CaPtZn (Pnma), (210) surface
functional: r²SCAN
work function: 3.3 eV

aluminum-doped 4H-SiC with a doping concentration of 10^19.5 cm⁻³, grown at 1600 °C and anion share 0.7
functional: r²SCAN
log10 of the holes per cm³: 18.75
log10 of the compensating charge per cm³: 14
supersaturation: -0.367 eV